Simulation summary

zircon-type LuVO4 in #141, vanadium-on-Lu antisite defect
functional: DD-RSH-CAM
(2+/+) defect level above the top of the valence band: 0.42 eV
(2+/+) defect level below the bottom of the conduction band: 5.57 eV
(+/0) defect level above the top of the valence band: 2.17 eV
donor ionization energy (+/0): 3.82 eV
acceptor ionization energy (0/-): 4.88 eV
(0/-) defect level below the bottom of the conduction band: 1.11 eV

PuTe3 in #63
functional: r²SCAN+rVV10
enthalpy of formation: -0.96 eV/atom

Ti0.5Zr0.5Si in #62, random substitutional alloy
functional: r²SCAN
ΔE_mix: 36.7 meV/atom
regular solution parameter Ω: 0.294 eV per shared site
volumetric mass density: 4.98 g/cm³
relative volume deviation from Vegard's law: 0.8 %

Mn2CoSn in Imm2, dilute Nb solute
functional: r²SCAN
remark: it replaces Co
solution enthalpy at the solid solubility limit: -0.09 eV
ΔV: 9.3 Å³ per solute atom
impurity magnetic moment: 0.6 Bohr magnetons

CsSbF6 in #148, Ge atom occupying a Sb lattice site (GeSb)
functional: HSE
remark: further charges may be stable
(+/0) defect level above the top of the valence band: 1.59 eV
donor ionization energy (+/0): 6.27 eV
acceptor ionization energy (0/-): 2.67 eV
(0/-) defect level below the bottom of the conduction band: 5.18 eV

MnRhAs(0001) in #189, outermost layer Mn3As, subsurface Rh3As2
functional: r²SCAN
E_vac − EF: 3.86 eV

wurtzite AlN in #186, defect pair of a Hf atom occupying an Al lattice site and a N interstitial (Hf_{Al}–N_{i})
functional: PBE0
pairing energy for Hf_{Al}[+] + N_{i}[+] → (Hf_{Al}–N_{i})[2+] (positive means attraction): -0.69 eV
pairing energy for Hf_{Al}[+] + N_{i}[0] → (Hf_{Al}–N_{i})[+] (positive means attraction): 0.78 eV
pairing energy for Hf_{Al}[+] + N_{i}[-] → (Hf_{Al}–N_{i})[0] (positive means attraction): 1.64 eV
pairing energy for Hf_{Al}[+] + N_{i}[3-] → (Hf_{Al}–N_{i})[2-] (positive means attraction): 2.95 eV

m-HfO2, defect pair of an In atom occupying a Hf lattice site and an Y atom occupying a Hf lattice site (InHf–YHf)
functional: r²SCAN
remark: the host may rearrange around In_Hf–Y_Hf(0)
metastable acceptor ionization energy (0/-): 0.45 eV